DFT results

At the r²SCAN level, AsGePZn (I212121) shows a BTE-calculated LTC along the a axis at 300 K using r2SCAN of 22.22 W/mK, a κL along b at 300 K (r2SCAN, phonon BTE) of 23.24 W/mK, a lattice thermal conductivity along the c axis at 300 K (BTE, r2SCAN) of 22.04 W/mK, a phonon MFP at 50% of cumulative κL at 300 K from the Boltzmann transport equation with r2SCAN of 288.7 nm, a direction-averaged phonon thermal conductivity of the isotopically pure crystal at 300 K from the Boltzmann transport equation with r2SCAN of 23.43 W/mK and a Γ_4ph/Γ_total of heat-carrying phonons at 300 K (r2SCAN, BTE) of 7.7 %. At the r²SCAN level, the (110) surface of Fe2Ir (I4/mmm) shows a work function Φ of 4.91 eV. According to r²SCAN+U with independent particles and r²SCAN+U's gap, at long wavelengths, aluminum vanadium oxide (AlVO3) (R-3) has a long-wavelength birefringence in the independent-particle approximation of 0.184 and a static refractive index in the independent-particle approximation of 2.16. At the the Bethe-Salpeter equation for an X-ray absorption spectrum (on r²SCAN's bands) level, strontium magnesium nitride (SrMg2N2) (P-3m1) shows a BSE absorption cross-section at the first N K-edge peak of 2.21 Mb. According to G₀W₀@r²SCAN, AlS (R-3m) has a calculated smallest direct gap from G0W0 with spin-orbit coupling of 3.81 eV and a calculated difference between the direct and fundamental band gaps (G0W0+SOC) of 1.26 eV. According to phonons alone in r²SCAN, at 300 K, scandium molybdenum silicide (ScMoSi) (Pnma) has an electron λ_mfp (300 K, r2SCAN, any SOC correction applied) of 7.0 nm and an intrinsic (phonon-limited) resistivity ρe-ph at T = 300 K (r²SCAN plus SOC correction, if any) of 30.96 μΩ·cm. According to strained cells' stresses (r²SCAN+rVV10), CsS4Sb2 (P-1) has a P-wave modulus (AMSET input) of 39 GPa. According to r²SCAN, YCo intermetallic (Pm-3m) has a modulus of elasticity in shear of 49 GPa and an elastic modulus (E) of 120 GPa. At the r²SCAN level, zirconium tantalum antimonide (ZrTaSb) (I4/mmm) shows a B0 of 141 GPa. At the r²SCAN level, scandium gallium nitride (Sc6Ga2N) (Fm-3m) (remark: the magnetic order is undecided) shows a site magnetic moment (max.) of 0.08 μ_B, a saturation magnetization of 0.08 T, a magnitude of the spin polarisation P at the Fermi energy of 4 % and a FM stabilisation energy against the most favourable competing order of 1 meV per magnetic atom. At the r²SCAN level, Ca4Cu (C2/m) shows a formation enthalpy of 0.00 eV per atom. At the HSE06 level, Ba2Cr2Ti4O13 (C2/m) shows a calculated direct band gap of 3.64 eV. According to r²SCAN, Li4TiS4 (I-42m) has a density ρ of 1.83 g/cm³, an energy above the convex hull of competing phases of 35 meV atom⁻¹ and an atomization energy per atom of 4.04 eV per atom. According to TASK, β-MoO4Zn has a TASK-calculated energy separation between the lowest direct gap and the fundamental gap of 0.06 eV. At the r²SCAN level, BaN8Si6 (Imm2) shows an ε∞ (r2SCAN) of 4.43. At the r²SCAN+rVV10 level, the (010) surface of yttrium indium selenide (YInSe3) (Cmc21) shows an E_surf of 0.12 J m-2. At the the Boltzmann equation for a metal (r²SCAN, scaled by Ziman's formula, with PBEsol's spin-orbit correction) level, gallium tin oxide (GaSnO2) (R-3m) shows a phonon-limited resistivity at 77 K from the Ziman formula (r2SCAN, including any spin-orbit correction) of 1.44 μΩ·cm. At the strained cells' stresses (r²SCAN+D4) level, Bi4Te3Se3 (R3m) shows a P-wave modulus (AMSET input) of 52 GPa. At the r²SCANh level, Ag2MgSiTe4 (I-42m) shows a calculated VBM–CBM gap of 1.52 eV. According to r²SCAN, AgAl3Sb2Te2 (P-4m2) has a density ρ of 4.74 g/cm³, an energy above the convex hull of competing phases of 15 meV atom⁻¹ and an atomization energy per atom of 3.24 eV per atom. At the r²SCAN level, Ti4MoC5 (P63/mmc) shows a density ρ of 5.71 g/cm³, an energy above the convex hull of competing phases of 0 meV atom⁻¹, an atomization energy per atom of 7.09 eV per atom and a density of states at the Fermi level of 0.09 per eV per atom. According to r²SCAN, the (010) surface of strontium platinum oxide (SrPtO3) (Cmcm) has an E_surf of 1.49 J m-2. According to r²SCAN+rVV10, rubidium molybdenum sulfide (RbMo3S3) (P63/m) has a cell volume per atom of 21.8 Å^3/atom. At the HSE06 level, Cu2HgSSiTe3 (Cm) shows a calculated direct band gap of 0.95 eV, a density ρ of 6.17 g/cm³ and an energy above the convex hull of competing phases of 44 meV atom⁻¹. At the r²SCAN level, AlCu2Mn Heusler alloy shows a density ρ of 6.74 g/cm³, an energy above the convex hull of competing phases of -2 meV atom⁻¹, an atomization energy per atom of 3.88 eV per atom and a density of states at the Fermi level of 0.30 per eV per atom. Measurements on it find a density of 6.6 g/cm³ (β, ordered Heusler, calculated from X-ray structure). According to r²SCAN+rVV10, the (110) surface of NaZn2InTe4 (I-42m) has an E_surf of 0.35 J m-2. According to r²SCAN with the coupling to phonons, cubic BaNbO3 has an electronic specific heat coefficient γ calculated with r2SCAN of 3.53 mJ/(mol K²). At the HSE06 level, KLaNaO5Ta (P4/nmm) shows a calculated VBM–CBM gap of 5.15 eV. At the G0W0 with spin-orbit coupling level, Zn4TeSe3 (P-43m) shows a calculated VBM–CBM gap of 2.20 eV. At the r²SCAN level, FInO (Fddd) shows a B0 of 159 GPa. At the DD-r²SCANH with spin-orbit coupling level, OsGa3 intermetallic (P42/mnm) shows a calculated VBM–CBM gap of 1.14 eV. According to phonons alone in r²SCAN, at 300 K, potassium palladium arsenide (KPd5As3) (Cmcm) has a r2SCAN electron mean free path at 300 K of 3.7 nm.